Calculated properties

With DFT (PBEsol), we obtain for Pt substituting for Mn (3-fold site) in Mn23C6 [Fm-3m] (1 in 23) (remark: doubtful) a density of states N(E) averaged over approximately EF ± 0.4 eV of 1.064 states/eV per atom, a spin polarization near the Fermi level of 4.86 %, a cell spin magnetic moment of 9.594 μB and a highest spin moment of any atom of 2.020 μB. With DFT (PBEsol), we obtain for Co4GeTa7 [Immm] (short dopant–dopant distance) (remark: doubtful: the average over energy may be far from the value at the Fermi level itself, and can even change the other way) a density of states N(E) averaged over approximately EF ± 0.4 eV of 0.884 states/eV per atom. Calculations on Si-site Ge (Ge_{Si}) in Re4Si2Y [P4_2/mnm] (sublattice concentration 1/8) with r2SCAN meta-GGA yield a density of states N(E) averaged over approximately EF ± 0.4 eV of 0.446 states/eV per atom. Calculations on a neutral Au-site vacancy (V_{Au}) (next to 1 Ag and 6 Ba) in AgAu2Ba6Pd [R3] (calculated in a cell of 30 atoms) with r2SCAN meta-GGA yield a density of states N(E) averaged over approximately EF ± 0.4 eV of 0.720 states/eV per atom.